First-principles data

[PBEsol] In5N2As2Sb (Cm), neutral In vacancy (site 1 of 5), 30-atom cell: DOS within ~0.4 eV of E_F = 0.287 states/eV per atom